Computed values

Q: What does r2SCAN+U give for Ni$_{2}$Mn$_{3}$Ti(PO$_{4}$)$_{6}$ in P1?
A: The shear elastic modulus is 53.2 GPa, the Young's modulus is 142 GPa, the Poisson ratio (ν) is 0.33, the mass density is 3.53 g/cm^3, the bulk modulus under hydrostatic loading is 140 GPa and the universal anisotropy is 0.72.